Simulation summary

r2SCAN with HSE06 band edges run on CdGaON in Pca21, Ga on Cd's site, in equilibrium with the phases into which the crystal would decompose finished: defect formation energy at mid-gap = -0.88 eV
r2SCAN with HSE06 band edges run on AlAsSZn in R3m, Al vacancy, in the growth regime where the defect forms most readily finished: defect formation energy at mid-gap = 2.96 eV
r2SCAN with HSE06 band edges run on HfO2 in Pca21, interstitial Cu, in the growth that favours it most (remark: further charges may be stable) finished: defect formation energy at mid-gap = 3.63 eV
r2SCAN+rVV10 with HSE06 band edges run on AgInGeTe4 in I-4, Ag vacancy, in the growth that favours it most finished: defect formation energy at mid-gap = 0.36 eV